Simulation summary

m-hafnium(IV) oxide, Co at an interstitial site, charge 0, spin 1/2, about C1 symmetry, nucleus: Hf with 7 O at 2.10 to 2.26 Å and 1 Co at 2.75 Å, 2.75 Å from the atom with the most spin | r2SCAN on HSE06 geometries (remark: hardly checked against measurements for such a metal; the orbital term is left out, and may be large; the isotropic part lacks core polarization) | ¹⁷⁷Hf Fermi contact hyperfine interaction -2.52 MHz | ¹⁷⁷Hf anisotropic hyperfine parameter b (A∥ = a + 2b) -2.96 MHz